DFT results

* BaSnS3 in Pnma, (010) surface, 3.9 Å film: r2SCAN electron affinity χ 3.57 eV
* Na3AuO2 in P42/mnm: HSE06 calculated largest energy gap near the Fermi level 3.068 eV, calculated occupied-unoccupied gap 3.068 eV
* Mo₅B₂P in #140, point defect Ta_Mo (site 3 of 3), 10% Ta: HSE06 electronic density of states near the Fermi level (within about 0.4 eV) 0.488 states/eV per atom
* NbSiSb in #129, point defect Bi_Sb, 1 in 8: LDA (VWN) electronic density of states near the Fermi level (within about 0.4 eV) 0.251 states/eV per atom
* LiCuAlGaSe₄ in #82: PBEsol+D3 hole eff. mass (directional harmonic avg.) 0.473 m_0, isotropic shear modulus μ (Hill approximation) 21.65 GPa, Hill Young's modulus EH 57.85 GPa, max. Γ phonon freq. (computed cell) 420.5 cm^-1, energy relative to the composition-weighted average of LiCuAl₂Se₄ and LiCuGa₂Se₄ in their I4̄2m forms 1.841 meV/atom, νH 0.336
* La₂CrFeB₈ in #38: PBEsol magnetization M 0.15 μB/atom
* Ag₂HgSiS₃Se in #8, (010) slab, 7.9 Å film: SCAN+rVV10 electron affinity χ 4.50 eV
* GdNi₄Ge in #65: PBEsol longitudinal sound velocity vl (polycrystalline) 5.220 km/s, shear sound speed (polycrystalline) 2.744 km/s, Debye temperature derived from elastic moduli 382.4 K
* Ca2GeO4 in Fddd, Sb substituting for Ge, 1 in 6: HSE06 calculated largest energy gap near the Fermi level 3.218 eV, calculated occupied-unoccupied gap 1.169 eV, total magnetic moment per cell 1 μB, highest spin magnetic moment among all atomic sites 0.247 μB
* ordered Sb₂Se₀.₅Te₂.₅ in #160, point defect Ge_Sb (site 2 of 4), 1 in 16: HSE06+D3(BJ) calculated largest energy gap near the Fermi level 0.476 eV, calculated occupied-unoccupied gap 0.000 eV
* UNi₂P₂ in #139, point defect Pd_Ni, 1 in 10: HISS electronic density of states near the Fermi level (within about 0.4 eV) 0.306 states/eV per atom, spin polarization P close to the Fermi level 15.29 %, total magnetic moment per cell 12.25 μB, highest spin magnetic moment among all atomic sites 2.004 μB
* MgRhNiIn in #216: PET-OMat-S (machine-learned potential) heat of formation -0.35 eV atom⁻¹
* Sr₂Ir₂CuSi₃ in #38, (010) slab, 8.4 Å film: LDA electronic density of states near the Fermi level (within about 0.2 eV) 0.625 states/eV per atom
* Ta3Sn in Pm-3n: r2SCAN-L electronic density of states near the Fermi level (within about 0.4 eV) 0.995 states/eV per atom
* delafossite LaCuO2 in R-3m, Er substituting for La, 1 in 13: DD-r2SCANH (remark: doubtful: the step to a band edge, which was taken from another method's bands, may not hold here) calculated largest energy gap near the Fermi level 4.828 eV, calculated occupied-unoccupied gap 4.828 eV
* TeSe2 in C2, neutral Se vacancy, 24-atom cell, Te-rich: optB88-vdW (remark: doubtful: it includes the strain energy of another functional's geometry) E_f 1.05 eV
* BaLaTe₂ in #166: MGGAC calculated E_gap 0.00 eV
* PdAuAgIn in #119: r2SCAN electronic density of states near the Fermi level (within about 0.4 eV) 0.339 states/eV per atom
* Sr₂IrCoSi₂ in #115, point defect Pt_Ir, 1 in 4: r2SCAN energy of substitution 0.00 eV
* HfGe in #225: LDA electronic density of states near the Fermi level (within about 0.4 eV) 0.274 states/eV per atom
* In4P2AsSb in Pm, neutral Sb-on-In antisite (site 7 of 8), 32-atom cell, from the pure elements: PBEsol E_f 1.68 eV
* HfTaSe₃Te in #156, point defect As_Te, 1 in 4: rVV10 (remark: doubtful) energy of substitution 0.27 eV
* NbFe2In in Fm-3m, (110) surface, 6.4 Å film: HSE06 highest spin magnetic moment among all atomic sites 3.115 μB
* La₃MoO₆ in #148, neutral point defect Cuᵢ, 40-atom cell: HSE06 (remark: not the ground state) calculated largest energy gap near the Fermi level 1.176 eV, calculated occupied-unoccupied gap 1.176 eV, highest spin magnetic moment among all atomic sites 1.999 μB